{"compound": "amorphous InGaZnO₄ cooled from the melt at 270 K/ps", "system": "O atom (bonded to 2 In and 1 Ga; to 3 In and 1 Ga without the defect; 2.19 Å from the defect) at an O vacancy (charge 0; the missing O was bonded to 2 In and 1 Ga; nearest metals Ga at 1.1 Å, In at 2.0 Å, In at 3.0 Å, Zn at 3.2 Å and In at 3.6 Å)", "method": "LAK on r2SCAN geometries", "remark": "such values missed their lab check; a learned potential made the glass; includes a lasting rearrangement of the glass", "nuclear quadrupole coupling constant C_Q of ¹⁷O [MHz]": 4.32}